r2SCAN gives the (212) surface of YZrRu2 (space group P4/mmm) a surface energy of 2.1 J/m2.

r2SCAN gives the LaPd2Cu (100) surface (space group Pnma, No. 62) a surface energy of 1.3 J/m2.

r2SCAN predicts that the Be8Sn7CAs12P4 (210) surface (space group P1, No. 1) has a surface energy of 0.8 J/m2.

r2SCAN gives the Ni2Be (102) surface (space group I4/mmm, No. 139) a surface energy of 2.5 J/m2.